Calculated properties

According to BEEF-vdW, rhombohedral Lu2Fe17 (space group R-3m) has an average DOS within approximately ±0.4 eV of the Fermi level of 1.125 states/eV per atom, a spin polarisation near the Fermi level of -2.74 % and a largest single-site spin moment (m_max) of 2.499 μ_B.
According to hybrid DFT (HSE06), orthorhombic Hf2ZrNi4Si4 (space group Immm) (uniaxial strain ∥ [001]: +2%) has a calculated VBM–CBM gap of 0.00 eV.
At the hybrid DFT (HSE06) level, tetragonal MgInSnSb (space group P4mm) (remark: doubtful) shows an average DOS within approximately ±0.2 eV of the Fermi level of 0.410 states/eV per atom and an average Fermi velocity of 9.513 10⁵ m/s.
According to DFT (r2SCAN), Mg2PdAu3Zn10 (space group Cm) has an average DOS within approximately ±0.4 eV of the Fermi level of 0.268 states/eV per atom.
At the WC level, LaScP2 (space group R-3m) shows a V/N of 22.2 Å3/atom.
At the DFT (LDA) level, 1T-Lu2CCl2 (space group P-3m1) shows a V/N of 19.0 Å3/atom.
At the rVV10 level, triclinic C28H26Ge2 (space group P-1) (remark: without LO-TO splitting) shows a highest phonon wavenumber at q = 0 (without LO–TO splitting) of 3147 cm^-1.
At the revPBE0 level, monoclinic Ag2ZnSiSeTe3 (space group Cm) shows a calculated VBM–CBM gap of 1.59 eV.
At the MACE-MPA-0 (machine-learned potential) level, monoclinic Ca4Ir2Ni2AlGa (space group C2) (remark: without LO-TO splitting) shows a highest phonon wavenumber at q = 0 (without LO–TO splitting) of 305 cm^-1.
At the BEEF-vdW level, Mn4FeRu3Ni4In4 (space group P-43m) shows an average DOS within approximately ±0.4 eV of the Fermi level of 0.877 states/eV per atom, a spin polarisation near the Fermi level of 14.43 % and a largest single-site spin moment (m_max) of 3.369 μ_B.
At the PBEsol+DMFT level, FeCo2Ni2Pt (space group Amm2) (Amm2 order with 57% unlike pairs) shows a maximum PM-phase persistent d-shell moment of 2.469 μ_B and a largest instantaneous d-shell moment m_inst of 2.734 μ_B.
According to DFT-PBEsol, cubic Ni8N (space group Fm-3m) (↑↓↑↓ spin stacking of (001) planes) has a net magnetic moment μ of 0.25 Bohr magnetons per atom.
According to DFT-PBEsol, TiGeO4 (space group I-4) (+1.5% biaxial strain in the (001) plane) (remark: doubtful) has a harmonic average of the effective mass of holes over crystal directions of 3.084 mₑ.
According to WC, tetragonal TiRh4Zn2Ge (space group P4/mmm) (ε_biax = -1% in the (001) plane) has a calculated VBM–CBM gap of 0.00 eV.
According to SevenNet-l3i5 (machine-learned potential), orthorhombic Mg2Al (space group Pnma) has a V/N of 20.8 Å3/atom.
At the DFT (r2SCAN) level, trigonal Nb3CoNi2Si3 (space group P3m1) (ε_biax = +0.5% in the (0001) plane) shows a strain perpendicular to the (0001) plane of -0.461 %.